Relaxed structures from a DFT study of these cases:
- an O vacancy with added N near the interface of SiO2 on Si(001) (model 3)
- an O vacancy near the interface of SiO2 on Si(001) (model 3)

They can include metastable forms and reference structures, such as a clean host or a free molecule. Learned potentials proposed many of the starting structures, and made any amorphous part.

A periodic cell (H6NO68Si133, charge -1), relaxed in r2SCAN:
208
Lattice="10.8886 0 0 0 10.8886 0 0.5359 0.1607 30.0152" pbc="T T T"
O 2.807 8.198 0.14
O 8.31 2.709 0.232
Si 4.398 4.106 0.62
Si 1.655 7.103 0.599
Si 3.929 9.318 0.621
Si 1.287 1.292 0.705
Si 7.244 1.561 0.762
Si 9.422 3.78 0.824
Si 7.452 7.386 0.773
Si 9.145 9.105 0.751
Si 2.82 5.415 1.84
Si 5.575 8.22 1.943
Si 2.83 0.042 1.967
Si 5.674 2.775 2.05
Si 8.322 5.525 1.972
Si 0.095 8.211 1.973
Si 8.3 10.854 2.096
Si 0.038 2.624 2.163
Si 4.225 1.396 3.333
Si 1.483 4.096 3.315
Si 4.22 6.773 3.263
Si 6.979 4.171 3.402
Si 9.715 6.798 3.384
Si 1.458 9.578 3.351
Si 6.84 9.578 3.412
Si 9.629 1.28 3.52
Si 2.856 8.167 4.644
Si 2.851 2.756 4.693
Si 0.168 5.445 4.744
Si 5.558 5.484 4.727
Si 8.281 8.182 4.697
Si 5.536 0.055 4.772
Si 8.295 2.753 4.768
Si 0.147 10.864 4.821
Si 1.504 1.395 6.102
Si 6.917 1.41 6.123
Si 4.201 4.117 6.079
Si 9.686 4.091 6.112
Si 1.524 6.831 6.078
Si 6.931 6.841 6.092
Si 4.179 9.534 6.076
Si 9.632 9.514 6.119
Si 8.302 5.462 7.441
Si 0.136 8.168 7.447
Si 0.145 2.736 7.488
Si 5.554 2.772 7.455
Si 2.868 5.482 7.469
Si 5.566 8.206 7.457
Si 2.846 10.909 7.453
Si 8.293 10.919 7.469
Si 4.204 1.403 8.803
Si 1.516 4.103 8.832
Si 6.933 4.114 8.81
Si 9.674 6.808 8.806
Si 1.482 9.549 8.811
Si 6.915 9.576 8.832
Si 9.656 1.38 8.858
Si 4.229 6.847 8.853
Si 8.297 8.178 10.139
Si 5.556 0.083 10.181
Si 2.884 2.752 10.205
Si 8.265 2.756 10.196
Si 5.604 5.467 10.199
Si 11.03 5.453 10.173
Si 2.85 8.226 10.201
Si 11.043 10.903 10.202
Si 9.653 4.106 11.529
Si 1.524 6.792 11.533
Si 9.641 9.523 11.508
Si 1.512 1.401 11.564
Si 6.872 1.434 11.6
Si 4.253 4.118 11.585
Si 6.969 6.837 11.552
Si 4.189 9.658 11.559
Si 10.984 8.109 12.837
Si 5.58 8.26 12.81
Si 8.251 10.883 12.834
Si 11.056 2.8 12.866
Si 2.862 5.428 12.93
Si 8.346 5.473 12.936
Si 2.877 0.125 13.029
Si 5.56 2.81 13.076
Si 9.634 1.365 14.096
Si 1.454 9.474 14.124
Si 4.261 6.927 14.17
Si 6.955 9.505 14.242
Si 1.72 3.865 14.273
Si 9.761 6.749 14.342
Si 7.012 4.189 14.394
Si 4.251 1.455 14.553
Si 10.944 10.796 15.4
Si 0.363 5.312 15.537
Si 2.817 8.212 15.526
Si 8.424 2.697 15.613
Si 5.806 5.868 15.6
Si 8.358 8.181 15.604
Si 5.68 10.868 15.682
O 1.151 0.891 16.125
Si 3.635 2.783 16.477
Si 10.216 3.663 16.816
Si 4.213 4.838 16.79
Si 1.805 6.591 16.903
Si 4.051 9.643 16.879
Si 9.481 9.734 16.889
Si 7.337 1.107 16.986
Si 6.954 7.188 17.207
Si 0.905 1.994 17.284
O 8.42 10.854 17.437
O 3.102 5.795 17.541
O 2.443 2.429 17.578
N 4.933 3.464 17.601
H 3.182 10.607 17.613
H 9.785 4.037 18.181
O 1.025 7.164 18.212
O 9.984 8.949 18.243
O 6.897 1.83 18.388
Si 5.415 8.538 18.365
O 11.115 1.178 18.527
Si 6.201 3.267 18.706
O 7.36 4.445 18.728
O 9.496 6.372 18.928
Si 10.559 7.606 18.948
Si 7.901 5.962 19.038
O 6.038 9.794 19.252
O 4.821 7.493 19.509
Si 10.834 1.181 20.107
O 5.637 3.227 20.228
O 9.248 1.11 20.486
O 10.966 8.037 20.462
O 7.638 6.229 20.643
O 4.653 0.795 20.655
O 0.559 2.548 20.694
Si 5.62 10.395 20.698
O 0.618 10.711 20.711
O 3.14 2.875 21.046
Si 4.647 2.344 21.137
Si 4.546 7.657 21.099
O 1.531 4.927 21.385
O 3.022 7.208 21.414
Si 10.863 9.374 21.365
O 6.967 10.864 21.445
O 4.831 9.21 21.494
Si 8.541 0.193 21.626
Si 1.675 3.301 21.572
O 9.281 9.641 21.631
O 5.507 6.715 21.995
Si 6.985 6.079 22.117
Si 2.306 6.038 22.27
O 6.942 4.526 22.596
O 5.21 2.487 22.657
O 0.736 9.141 22.765
O 8.764 0.901 23.058
O 1.391 2.838 23.093
O 3.451 5.213 23.07
O 7.751 6.907 23.293
O 1.35 6.68 23.4
Si 6.17 3.45 23.533
H 1.863 3.258 23.819
Si 0.657 8.037 23.933
O 10.025 7.696 24.277
O 7.18 2.52 24.387
Si 8.079 1.179 24.483
O 5.289 4.276 24.618
Si 3.898 5.085 24.606
Si 8.569 7.172 24.661
O 7.172 10.779 24.917
O 2.706 4.214 25.292
O 4.065 6.537 25.289
O 1.362 8.607 25.255
O 9.293 1.433 25.525
O 8.693 5.775 25.495
O 7.917 8.32 25.617
O 5.411 8.815 25.714
Si 6.867 9.524 25.904
H 2.843 10.565 25.869
O 0.749 2.678 26.166
Si 4.531 7.624 26.397
Si 2.139 9.405 26.423
Si 10.143 2.221 26.641
Si 2.031 3.558 26.605
O 9.347 3.596 26.99
Si 8.968 5.177 26.975
O 3.225 8.342 27.037
O 3.136 2.611 27.303
O 5.322 4.128 27.4
O 6.927 10.144 27.411
O 5.395 6.808 27.509
O 1.086 9.932 27.539
O 1.642 4.764 27.6
O 10.198 6.02 27.648
O 5.383 1.423 27.72
O 7.616 5.368 27.834
O 10.345 1.169 27.865
Si 4.585 2.802 27.993
Si 6.028 5.43 28.088
Si 6.157 0.206 28.478
Si 0.575 5.525 28.545
Si 11.027 10.752 28.565
O 9.921 9.736 29.184
O 1.366 6.727 29.282
O 5.093 10.178 29.287
H 7.703 7.312 29.353
O 7.216 0.908 29.471
O 4.425 3.101 29.578
O 10.882 4.456 29.596
H 2.346 2.399 29.731
O 5.759 5.349 29.69
O 0.977 0.337 29.859

A periodic cell (H6NO68Si133, charge -1), relaxed in r2SCAN:
208
Lattice="10.8886 0 0 0 10.8886 0 0.5359 0.1607 30.0152" pbc="T T T"
O 2.818 8.201 0.129
O 8.325 2.705 0.238
Si 4.421 4.119 0.618
Si 1.665 7.11 0.598
Si 3.944 9.321 0.603
Si 1.291 1.31 0.71
Si 9.154 9.107 0.733
Si 7.256 1.563 0.772
Si 9.431 3.781 0.833
Si 7.461 7.385 0.762
Si 2.827 5.413 1.833
Si 5.579 8.211 1.935
Si 2.83 0.035 1.953
Si 5.678 2.772 2.049
Si 8.319 5.521 1.971
Si 0.097 8.209 1.966
Si 8.306 10.844 2.094
Si 0.042 2.623 2.178
Si 4.226 1.385 3.32
Si 1.493 4.091 3.316
Si 4.221 6.76 3.261
Si 1.459 9.569 3.345
Si 6.979 4.16 3.404
Si 9.715 6.792 3.375
Si 6.843 9.564 3.406
Si 9.632 1.265 3.523
Si 2.846 8.147 4.638
Si 2.854 2.735 4.69
Si 0.16 5.431 4.735
Si 5.545 5.455 4.731
Si 8.274 8.162 4.694
Si 5.527 0.036 4.761
Si 8.286 2.73 4.766
Si 0.142 10.841 4.823
Si 1.503 1.375 6.093
Si 6.905 1.381 6.118
Si 4.196 4.078 6.098
Si 9.676 4.071 6.1
Si 1.509 6.81 6.073
Si 6.92 6.812 6.081
Si 4.17 9.511 6.063
Si 9.623 9.487 6.121
Si 8.283 5.429 7.431
Si 5.546 8.168 7.437
Si 2.833 10.877 7.442
Si 5.55 2.72 7.479
Si 11.021 2.71 7.467
Si 2.838 5.446 7.463
Si 11.002 8.13 7.455
Si 8.268 10.882 7.466
Si 4.194 1.331 8.82
Si 9.642 1.355 8.827
Si 1.476 4.074 8.832
Si 6.931 4.082 8.819
Si 4.202 6.808 8.828
Si 9.639 6.766 8.814
Si 1.461 9.524 8.801
Si 6.893 9.517 8.822
Si 2.86 2.714 10.172
Si 8.278 2.715 10.196
Si 5.575 5.44 10.179
Si 10.971 5.403 10.196
Si 8.254 8.122 10.152
Si 2.82 8.182 10.175
Si 5.525 10.855 10.203
Si 10.995 10.867 10.178
Si 1.497 1.346 11.51
Si 6.886 1.349 11.53
Si 4.234 4.071 11.541
Si 1.46 6.789 11.502
Si 9.602 9.483 11.496
Si 9.609 4.071 11.61
Si 6.915 6.785 11.577
Si 4.17 9.5 11.605
Si 2.876 5.479 12.842
Si 10.924 8.09 12.848
Si 8.208 10.811 12.839
Si 5.577 2.713 12.944
Si 11.047 2.693 12.874
Si 2.822 10.918 12.946
Si 8.209 5.417 13.011
Si 5.519 8.085 12.958
Si 9.626 1.271 14.096
Si 1.404 9.45 14.141
Si 1.556 4.102 14.17
Si 4.175 1.43 14.339
Si 9.584 6.81 14.333
Si 6.853 9.495 14.279
Si 6.849 4.064 14.442
Si 4.248 6.657 14.381
Si 8.407 2.654 15.517
Si 11.062 5.42 15.532
Si 2.819 8.177 15.472
Si 10.917 10.769 15.481
Si 3.292 3.27 15.571
Si 8.166 8.146 15.703
Si 5.542 10.921 15.653
Si 5.237 5.015 15.996
O 1.14 0.9 16.154
Si 10.154 3.657 16.753
Si 1.685 6.669 16.819
Si 7.226 1.188 16.894
Si 4 9.609 16.876
Si 9.323 9.766 16.946
O 2.523 2.845 17.057
Si 1.023 2.153 17.176
Si 6.742 6.918 17.17
O 2.906 5.728 17.353
O 8.287 10.945 17.449
H 3.083 10.515 17.625
N 5.089 4.394 17.712
O 6.662 2.088 18.142
H 9.75 4.027 18.125
O 0.972 7.342 18.118
Si 5.398 8.46 18.317
O 9.885 9.082 18.333
Si 3.576 4.778 18.546
O 0.617 1.464 18.601
Si 6.242 3.563 18.687
O 9.52 6.473 18.917
Si 10.544 7.729 18.948
O 7.587 4.454 18.956
Si 7.934 6.061 19.081
O 6.028 9.752 19.165
O 4.73 7.504 19.509
Si 10.982 1.27 20.111
O 5.529 3.311 20.126
O 9.366 1.123 20.348
O 11.049 8.107 20.444
O 4.735 0.826 20.58
Si 5.678 10.404 20.605
O 7.695 6.397 20.685
O 0.733 10.765 20.677
O 0.547 2.592 20.896
Si 4.685 2.356 21.112
Si 4.551 7.702 21.109
O 3.146 2.786 21.202
O 7.065 10.879 21.269
Si 10.963 9.442 21.351
Si 8.623 0.25 21.511
O 1.576 4.948 21.467
O 3.034 7.276 21.483
O 4.896 9.254 21.463
O 9.385 9.716 21.614
Si 1.713 3.33 21.712
O 5.519 6.758 21.995
Si 7.016 6.171 22.132
Si 2.348 6.078 22.323
O 5.368 2.499 22.581
O 6.999 4.605 22.578
O 0.817 9.184 22.759
O 8.766 0.991 22.941
O 3.505 5.249 23.1
O 1.43 2.927 23.25
O 7.741 6.992 23.336
Si 6.256 3.492 23.497
O 1.397 6.717 23.46
H 1.932 3.357 23.948
Si 0.699 8.09 23.937
O 10.057 7.754 24.247
Si 8.149 1.221 24.407
O 7.266 2.576 24.368
O 5.344 4.268 24.595
Si 3.975 5.109 24.625
Si 8.612 7.23 24.673
O 7.256 10.815 24.874
O 2.782 4.263 25.342
O 4.168 6.562 25.293
O 1.38 8.669 25.268
O 9.391 1.454 25.423
O 8.738 5.822 25.489
O 7.992 8.375 25.651
O 5.48 8.857 25.706
Si 6.933 9.58 25.886
H 2.883 10.611 25.886
O 0.798 2.712 26.168
Si 4.603 7.666 26.395
Si 2.185 9.443 26.431
Si 10.185 2.233 26.587
Si 2.076 3.583 26.626
O 9.366 3.597 26.938
Si 8.995 5.181 26.954
O 3.283 8.376 27.017
O 3.163 2.612 27.316
O 5.325 4.165 27.397
O 6.972 10.204 27.391
O 5.451 6.851 27.524
O 1.68 4.77 27.637
O 10.223 6.009 27.647
O 1.141 9.951 27.566
O 5.417 1.451 27.721
O 10.352 1.162 27.804
O 7.641 5.359 27.816
Si 4.612 2.824 27.992
Si 6.058 5.453 28.087
Si 6.182 0.226 28.472
Si 11.039 10.773 28.548
Si 0.591 5.527 28.557
O 9.938 9.748 29.17
O 1.367 6.741 29.287
H 7.715 7.305 29.342
O 5.12 10.179 29.269
O 7.231 0.912 29.483
O 4.452 3.115 29.578
O 10.895 4.461 29.612
O 5.79 5.359 29.691
O 0.955 0.392 29.85
H 2.374 2.428 29.76

A periodic cell (H6NO68Si133, net moment 1 μB), relaxed in r2SCAN:
208
Lattice="10.8886 0 0 0 10.8886 0 0.5359 0.1607 30.0152" pbc="T T T"
O 2.816 8.197 0.144
O 8.32 2.708 0.236
Si 4.403 4.106 0.612
Si 1.661 7.103 0.594
Si 3.937 9.318 0.62
Si 1.294 1.291 0.702
Si 9.152 9.102 0.749
Si 7.252 1.559 0.757
Si 9.431 3.781 0.823
Si 7.46 7.385 0.772
Si 2.827 5.415 1.838
Si 5.584 8.22 1.943
Si 2.838 0.043 1.965
Si 5.681 2.775 2.044
Si 8.33 5.525 1.972
Si 0.103 8.21 1.971
Si 8.309 10.853 2.093
Si 0.049 2.626 2.163
Si 4.235 1.397 3.329
Si 1.495 4.096 3.315
Si 4.227 6.772 3.259
Si 1.466 9.578 3.348
Si 6.987 4.17 3.398
Si 9.724 6.798 3.382
Si 6.85 9.577 3.41
Si 9.638 1.28 3.516
Si 2.866 8.167 4.641
Si 2.864 2.757 4.693
Si 0.178 5.445 4.742
Si 5.568 5.485 4.723
Si 8.292 8.183 4.696
Si 5.546 0.056 4.769
Si 8.304 2.752 4.763
Si 0.157 10.864 4.818
Si 1.514 1.396 6.098
Si 6.929 1.409 6.12
Si 4.217 4.118 6.081
Si 9.695 4.091 6.108
Si 1.534 6.832 6.075
Si 6.941 6.84 6.088
Si 4.19 9.534 6.071
Si 9.643 9.514 6.117
Si 8.313 5.463 7.436
Si 0.148 8.168 7.445
Si 2.858 10.911 7.447
Si 0.154 2.736 7.483
Si 5.573 2.773 7.457
Si 2.88 5.484 7.466
Si 5.578 8.206 7.452
Si 8.305 10.919 7.467
Si 4.215 1.405 8.797
Si 1.526 4.104 8.825
Si 6.955 4.115 8.815
Si 4.241 6.848 8.849
Si 9.682 6.809 8.803
Si 1.492 9.553 8.806
Si 6.926 9.575 8.829
Si 9.668 1.38 8.855
Si 8.308 8.179 10.138
Si 5.567 0.088 10.172
Si 2.894 2.755 10.198
Si 8.287 2.754 10.205
Si 5.619 5.47 10.195
Si 11.042 5.452 10.168
Si 2.866 8.236 10.193
Si 11.05 10.9 10.2
Si 9.679 4.113 11.543
Si 1.522 6.812 11.514
Si 9.65 9.523 11.509
Si 1.541 1.386 11.555
Si 6.881 1.434 11.594
Si 4.276 4.106 11.576
Si 6.983 6.835 11.55
Si 4.208 9.662 11.553
Si 10.991 8.114 12.846
Si 5.603 8.273 12.804
Si 8.254 10.883 12.827
Si 11.056 2.738 12.868
Si 2.933 5.497 12.888
Si 8.348 5.469 12.942
Si 2.883 0.106 13.028
Si 5.574 2.804 13.079
Si 9.614 1.352 14.12
Si 1.455 9.475 14.141
Si 1.569 4.104 14.166
Si 4.285 6.966 14.185
Si 6.963 9.516 14.245
Si 9.729 6.778 14.342
Si 7.012 4.189 14.4
Si 4.274 1.423 14.545
Si 10.943 10.8 15.414
Si 2.82 8.22 15.544
Si 8.419 2.701 15.628
Si 0.287 5.377 15.622
Si 5.799 5.866 15.601
Si 8.345 8.199 15.625
Si 5.688 10.855 15.698
O 1.134 0.955 16.087
Si 3.64 2.723 16.508
Si 4.172 4.827 16.745
Si 10.2 3.655 16.856
Si 1.799 6.618 16.937
Si 4.049 9.65 16.899
Si 9.484 9.742 16.918
Si 7.335 1.108 17
Si 6.938 7.188 17.214
Si 0.895 1.986 17.314
N 4.923 3.45 17.532
O 3.071 5.758 17.533
O 8.422 10.865 17.455
O 2.441 2.402 17.604
H 3.174 10.625 17.61
H 9.771 4.036 18.217
O 1.029 7.178 18.249
O 9.983 8.949 18.262
O 6.871 1.835 18.389
Si 5.407 8.539 18.384
O 11.105 1.14 18.526
Si 6.171 3.273 18.687
O 7.323 4.453 18.697
O 9.484 6.371 18.916
Si 7.887 5.961 19.042
Si 10.549 7.605 18.978
O 6.045 9.79 19.256
O 4.805 7.49 19.508
Si 10.822 1.162 20.116
O 5.559 3.258 20.181
O 9.234 1.091 20.48
O 10.943 8.026 20.491
O 4.659 0.801 20.626
O 7.628 6.218 20.64
O 0.543 2.543 20.669
Si 5.615 10.396 20.704
O 0.609 10.698 20.721
Si 4.624 2.344 21.129
O 3.108 2.845 21.065
Si 4.53 7.655 21.104
O 1.521 4.921 21.377
O 3.009 7.2 21.409
Si 10.854 9.368 21.394
O 4.809 9.213 21.483
O 6.959 10.856 21.455
Si 8.533 0.189 21.639
Si 1.645 3.295 21.575
O 9.273 9.637 21.653
O 5.503 6.721 21.99
Si 6.977 6.076 22.122
Si 2.297 6.028 22.27
O 5.224 2.481 22.63
O 6.932 4.522 22.585
O 0.739 9.136 22.784
O 8.762 0.912 23.058
O 1.33 2.839 23.09
O 3.447 5.204 23.061
O 7.745 6.901 23.292
O 1.348 6.671 23.402
Si 6.166 3.444 23.529
H 1.798 3.249 23.824
Si 0.654 8.023 23.947
O 10.02 7.679 24.269
O 7.174 2.518 24.385
Si 8.078 1.18 24.489
O 5.277 4.262 24.608
Si 3.89 5.079 24.601
Si 8.565 7.164 24.665
O 7.174 10.776 24.913
O 2.695 4.212 25.285
O 4.066 6.531 25.281
O 1.351 8.583 25.275
O 9.291 1.434 25.528
O 8.685 5.767 25.497
O 7.919 8.318 25.615
O 5.414 8.81 25.704
H 2.837 10.551 25.849
Si 6.868 9.521 25.9
O 0.75 2.675 26.168
Si 4.535 7.619 26.389
Si 2.141 9.396 26.425
Si 10.145 2.219 26.644
Si 2.033 3.555 26.605
O 9.349 3.593 26.996
Si 8.971 5.174 26.978
O 3.233 8.338 27.036
O 3.144 2.611 27.296
O 5.332 4.126 27.397
O 6.928 10.14 27.408
O 5.403 6.805 27.499
O 1.099 9.933 27.547
O 1.65 4.76 27.604
O 10.205 6.018 27.643
O 5.39 1.422 27.72
O 7.624 5.369 27.844
O 10.348 1.165 27.867
Si 4.591 2.801 27.988
Si 6.035 5.43 28.084
Si 6.164 0.205 28.475
Si 0.582 5.526 28.541
Si 11.033 10.751 28.566
O 9.928 9.731 29.185
O 1.372 6.729 29.28
O 5.102 10.179 29.291
H 7.709 7.307 29.354
O 7.225 0.905 29.47
O 4.428 3.101 29.575
O 10.889 4.462 29.6
H 2.354 2.396 29.727
O 5.759 5.353 29.688
O 0.975 0.336 29.867

A periodic cell (H6NO68Si133, net moment 1 μB), relaxed in r2SCAN:
208
Lattice="10.8886 0 0 0 10.8886 0 0.5359 0.1607 30.0152" pbc="T T T"
O 2.816 8.189 0.141
O 8.325 2.696 0.243
Si 4.407 4.11 0.623
Si 1.662 7.098 0.604
Si 3.938 9.311 0.614
Si 1.286 1.294 0.714
Si 9.146 9.098 0.735
Si 7.252 1.557 0.774
Si 9.433 3.771 0.83
Si 7.455 7.375 0.765
Si 2.822 5.405 1.846
Si 5.577 8.201 1.941
Si 2.826 0.025 1.961
Si 8.319 5.512 1.968
Si 0.092 8.201 1.967
Si 5.673 2.765 2.051
Si 8.302 10.836 2.096
Si 0.042 2.615 2.18
Si 4.224 1.375 3.323
Si 1.49 4.081 3.323
Si 4.221 6.751 3.268
Si 1.456 9.559 3.348
Si 6.979 4.152 3.403
Si 9.713 6.782 3.376
Si 6.841 9.555 3.409
Si 9.631 1.256 3.522
Si 2.846 8.14 4.641
Si 2.852 2.723 4.692
Si 0.157 5.422 4.738
Si 5.55 5.448 4.736
Si 8.274 8.152 4.695
Si 5.526 0.027 4.763
Si 8.286 2.722 4.764
Si 0.142 10.832 4.825
Si 1.503 1.363 6.098
Si 6.907 1.373 6.116
Si 4.198 4.066 6.094
Si 9.675 4.062 6.103
Si 1.51 6.8 6.072
Si 6.925 6.806 6.088
Si 4.17 9.502 6.067
Si 9.624 9.477 6.121
Si 8.288 5.421 7.438
Si 5.549 8.164 7.442
Si 2.834 10.866 7.449
Si 0.133 2.702 7.47
Si 5.549 2.709 7.476
Si 2.843 5.436 7.455
Si 11.005 8.12 7.453
Si 8.27 10.874 7.462
Si 4.199 1.32 8.824
Si 9.641 1.345 8.825
Si 1.487 4.066 8.827
Si 6.924 4.074 8.815
Si 4.205 6.795 8.823
Si 9.651 6.758 8.818
Si 1.464 9.506 8.805
Si 6.898 9.518 8.825
Si 8.259 8.117 10.145
Si 2.869 2.711 10.172
Si 8.268 2.707 10.185
Si 5.573 5.431 10.182
Si 10.998 5.398 10.197
Si 2.826 8.157 10.175
Si 5.532 10.855 10.216
Si 10.997 10.857 10.172
Si 1.506 1.337 11.495
Si 6.879 1.366 11.55
Si 1.491 6.766 11.53
Si 9.605 9.475 11.49
Si 4.235 4.066 11.557
Si 9.614 4.063 11.574
Si 6.921 6.779 11.566
Si 4.18 9.472 11.597
Si 11.025 2.67 12.837
Si 10.94 8.085 12.835
Si 8.203 10.806 12.824
Si 2.897 5.445 12.905
Si 2.828 10.895 12.915
Si 5.579 2.747 12.986
Si 8.241 5.422 12.973
Si 5.532 8.063 12.968
Si 9.622 1.257 14.076
Si 1.414 9.449 14.123
Si 1.484 4.082 14.166
Si 4.203 1.369 14.322
Si 9.602 6.802 14.31
Si 6.854 9.499 14.267
Si 6.918 4.105 14.449
Si 4.267 6.662 14.442
Si 8.426 2.642 15.506
Si 3.054 3.017 15.538
Si 2.812 8.195 15.479
Si 10.919 10.763 15.453
Si 11.031 5.412 15.553
Si 8.24 8.202 15.656
Si 5.562 10.903 15.675
O 1.116 0.91 16.138
Si 5.667 5.395 16.094
Si 10.128 3.652 16.784
Si 1.673 6.672 16.795
Si 7.25 1.187 16.89
Si 3.988 9.621 16.886
Si 9.368 9.787 16.947
O 2.462 2.759 17.102
Si 0.938 2.103 17.222
O 2.913 5.699 17.217
Si 6.91 7.093 17.248
O 8.313 10.949 17.456
N 5.158 4.451 17.551
H 3.086 10.538 17.639
O 6.691 2.123 18.112
H 9.704 4.012 18.15
O 1.025 7.314 18.142
Si 5.392 8.516 18.344
O 9.922 9.057 18.31
Si 3.62 4.794 18.406
O 0.514 1.362 18.599
Si 6.256 3.606 18.615
O 7.584 4.508 18.927
O 9.584 6.466 18.968
Si 10.602 7.732 18.968
Si 8 6.082 19.134
O 6.039 9.796 19.171
O 4.763 7.517 19.509
O 5.479 3.371 20.017
Si 10.938 1.276 20.143
O 9.328 1.135 20.395
O 11.099 8.144 20.45
O 4.743 0.877 20.526
Si 5.664 10.446 20.613
O 7.718 6.423 20.71
O 0.713 10.805 20.748
O 0.538 2.645 20.814
Si 4.673 2.412 21.043
O 3.132 2.83 21.123
Si 4.551 7.73 21.113
O 7.04 10.888 21.314
O 1.579 4.983 21.43
O 4.853 9.296 21.438
Si 10.955 9.457 21.385
Si 8.604 0.234 21.549
O 3.038 7.289 21.465
O 9.361 9.693 21.59
Si 1.702 3.364 21.659
O 5.535 6.81 21.998
Si 7.023 6.204 22.16
Si 2.348 6.097 22.314
O 5.366 2.558 22.5
O 6.997 4.634 22.576
O 0.786 9.197 22.798
O 8.783 0.941 22.985
O 3.503 5.263 23.085
O 1.418 2.929 23.184
O 1.395 6.731 23.447
O 7.747 7.015 23.361
Si 6.245 3.506 23.473
H 1.908 3.339 23.904
Si 0.696 8.089 23.966
O 7.242 2.562 24.322
O 10.063 7.735 24.288
Si 8.125 1.209 24.429
O 5.325 4.257 24.577
Si 3.956 5.101 24.618
Si 8.61 7.233 24.711
O 7.218 10.815 24.889
O 2.759 4.243 25.311
O 4.148 6.545 25.304
O 1.394 8.66 25.286
O 9.348 1.458 25.459
O 8.714 5.819 25.515
O 7.993 8.387 25.675
O 5.472 8.834 25.704
Si 6.913 9.575 25.902
H 2.89 10.606 25.912
O 0.781 2.699 26.152
Si 4.595 7.65 26.404
Si 2.19 9.437 26.455
Si 10.174 2.23 26.605
Si 2.057 3.576 26.608
O 9.368 3.599 26.962
Si 8.985 5.179 26.98
O 3.284 8.365 27.037
O 3.148 2.616 27.308
O 5.315 4.157 27.4
O 6.947 10.198 27.404
O 5.451 6.839 27.527
O 1.658 4.772 27.608
O 1.14 9.942 27.584
O 5.396 1.446 27.731
O 10.208 6.016 27.669
O 10.358 1.16 27.819
O 7.633 5.343 27.844
Si 4.592 2.822 27.995
Si 6.048 5.442 28.098
Si 6.163 0.225 28.483
Si 0.588 5.52 28.556
Si 11.033 10.762 28.561
O 9.925 9.738 29.173
O 1.375 6.724 29.292
H 7.704 7.298 29.347
O 5.106 10.178 29.285
O 7.219 0.91 29.488
O 4.427 3.115 29.581
O 10.903 4.445 29.61
H 2.363 2.399 29.748
O 5.772 5.354 29.701
O 0.937 0.369 29.876
